Computed values

## clean (111) facet of Cu, reaction SiMe2(nBu)(NMe2) → SiMe2(nBu)* + NMe2* (SiMe2(nBu)(NMe2) = butyl(dimethylamino)dimethylsilane), 1.48 nm² periodic slab model
r2SCAN+rVV10 results
Si–N separation at the saddle point for the bond that breaks: 2.47 angstrom
lower limit on the imaginary-mode wavenumber at the TS: 196 cm⁻¹

## thermal ALD of Mo on Mo(110) from Mo((CH3)3CN)2(N(CH3)2)2, then HI, then H2, doses: 10 Pa for 2 s then 100 Pa for 10 s then 100 Pa for 10 s, with 5 s purges
a mean-field microkinetic model on rev-vdW-DF2 (worse than guessing on published processes) results
remark: this model missed its lab check; the model has no sink for the precursor's carbon, so any that stays limits growth; no growth of Mo, with solid MoC favoured; that may be false, as this functional puts deposition too far uphill
net growth per cycle (GPC) of Mo at 100 °C: 0.00 atoms/nm²
net growth per cycle (GPC) of Mo at 200 °C: 0.00 atoms/nm²
net growth per cycle (GPC) of Mo at 300 °C: 0.00 atoms/nm²
net growth per cycle (GPC) of Mo at 400 °C: 0.00 atoms/nm²

## a-SiO2 (4.1 OH/nm²), reaction O-H* + MoCl5 → O-MoCl4* + HCl at a full inhibitor layer of pivalic acid (bound by tBuCOOH + OH* → C5H9O2* + H2O; 2.8 per nm²), 1.45 nm² periodic slab model
rev-vdW-DF2//r2SCAN+rVV10 results
remark: not checked against measurements; one patch of a glass that a learned potential made; the slab has a lower form
transition-state energy referenced to the reactants at infinite separation: 1.14 eV
energy barrier with respect to the adsorbed state: 1.90 eV
inhibitor-induced shift in transition-state energy (inhibited minus uninhibited surface, each at its best site): 1.45 eV
final-state energy with products adsorbed, relative to reactants at infinite separation: -0.37 eV
overall energy change of reaction from isolated reactants to isolated products: -0.12 eV

## hexagonal CSi [P63mc, No. 186], one Sn atom replacing one Si atom at the (0001)-plane stacking fault SF(4,1), 4H polytype, Zhdanov stacking sequence running towards the silicon face, in the 0 charge state
r2SCAN (VASP) results
remark: not checked against measurements
stacking-fault segregation energy (site closest to the fault plane, bulk h-site reference, negative if favorable): 0.045 eV
segregation energy E_seg for the most favorable site near the fault (referenced to the hexagonal site in the bulk, negative values indicate attraction): 0.000 eV

## vacant O site near the interface of SiO2 on both polar faces of GaN, depth 5.9 Å in a-SiO2 from interface 2 with the N face (000-1) of GaN, site with 2 Si neighbours
HISS results
remark: one site in one model; includes a wider rearrangement of the stack; not converged with the cell's size; the same calculation in HSE06 missed its lab check
effective electron correlation energy, U_eff, of the defect in charge state +1: -0.82 eV

## gas-phase ion-pair formation e⁻ + 1,3-C4F6 → CF2CFCFCF⁺ (rearranged) + F⁻ + e⁻, parent molecule: hexafluoro-1,3-butadiene
CCSD(T)//ωB97X-D3(BJ) results
remark: not checked against measurements
0 K thermochemical threshold energy: 9.27 eV

## α-GaN, F replacing N (F_N), spin magnetic moments of 0 and 1 μB in charge states +2 and +1, respectively
r2SCAN results
remark: one charge is never the lowest (negative U); such values missed their lab check
E_rel (q = +2, from the q = +1 geometry): 1.18 eV

## gas-phase reaction ZnCl2(NHMe2) → ZnCl2 + HNMe2
ωB97M(2)//PBE0-D3(BJ) results
remark: not checked against measurements
ΔH_diss(298 K) of the bond: 105.4 kJ/mol

## initially bare RuAl(110), after adsorbing 12.0 N per nm², reaction N(g) → N(surface), 1.00 nm² cell
RPBE//r2SCAN+rVV10 results
remark: r2SCAN+rVV10 missed its lab check; a rebuilt layer, which a real surface needn't reach; r2SCAN+rVV10's magnetism here may be an artefact
average ΔE of reaction over the coverage range from zero to the present coverage: -4.97 eV

## gas-phase dissociative electron attachment e⁻ + BF3(SMe2) → BF2(SMe2) + F⁻
ωB97M-V//ωB97X-D3(BJ) results
remark: not checked against measurements
0 K thermochemical threshold energy: 3.94 eV

## gas-phase abstraction Rh(EtCp)(chd) + H → Rh(cyclo[C(CH2CH2)CHCHCHCH])(chd) + H2, chd: 1,3-cyclohexadiene
transition-state theory with Eckart tunneling on ωB97M-V//ωB97X-D3(BJ) results
remark: not checked against measurements; the pair may be trapped as a complex
log10(k∞/k_coll) at 100 °C: -7.6
log10(k∞/k_coll) at 200 °C: -6.6
log10(k∞/k_coll) at 300 °C: -5.9
log10(k∞/k_coll) at 400 °C: -5.3

## H-terminated Si(001)-(2×1), reaction H* + H* → H2(g) (recombinative desorption) with one atom from each of two neighbouring top atoms that aren't dimerised (SiH-H and GeH-H), 2.36 nm² simulation cell
r2SCAN+rVV10 results
d(H–H) at the TS (bond formed): 0.85 angstrom
transition-state interatomic distance of the Si–H bond broken in the reaction: 1.82 angstrom
transition-state interatomic distance of the Ge–H bond broken in the reaction: 2.33 angstrom
minimum possible magnitude of the imaginary frequency at the saddle point: 807 cm⁻¹

## the reaction CH2N* → HCN* + H* on Al/Sc-terminated Al3Sc(111)
RPBE//rev-vdW-DF2 results
remark: not checked against measurements
reaction energy E_rxn, non-interacting separate adsorbates: 0.44 eV

## reaction 3 AlH3(N(CH3)3)(g) + Ni(CH2CHCH2)2(g) → NiAl3(s) + 3 N(CH3)3(g) + 2 CH3CHCH2(g) + 7/2 H2(g)
CCSD(T) with measured sublimation enthalpies and rev-vdW-DF2's formation energy of the solid results
ΔHr at 298 K: -2.72 eV

## hexagonal Zr [P63/mmc, No. 194], Si_i migration
optB86b-vdW on r2SCAN geometries results
remark: the same calculation in r2SCAN missed its lab check
E_saddle,max − E_sub: 1.88 eV

## monoclinic HfO2, As replacing O (As_O), O site type: 3 × Hf at mean 2.08 Å, spin polarization 0 μB at q = +7 and 1 μB at q = +6
HISS + one-dimensional multiphonon theory with HSE06 coupling results
remark: it has rearranged away from the named sites; one charge is never the lowest (negative U); an unsure charge correction; the carrier changes its orbital on the way; one vibration describes it poorly; from an extrapolated curve; other routes probably dominate; such values missed their lab check badly, and real capture can be far faster
direct NMP electron capture cross section, 300 K, charge state +7: 4.3e-15 cm²